1. amorphous InGaZnO4 with a low mass density of 4.75 g cm⁻³, O atom (neighbours Ga at 1.86 Å (which has 4 O), Ga at 1.95 Å (4 O), In at 2.05 Å (5 O)), defect-free, quenched sample 1, 1 eV broadening, energy scale calibrated to ZnO's measured peak: r2SCAN with a full core hole (remark: not checked against measurements; a learned potential made the glass) O K-edge absorption cross section at the 1st of 2 peaks 1.12 Mb, O K-edge absorption cross section at the 2nd of 2 peaks 0.83 Mb